Simulation summary

Crystal & Space group & Method & ΔH_f [eV per atom] \\
\hline
Cu2AuCl3 & P-3m1 & PBE & -0.12 \\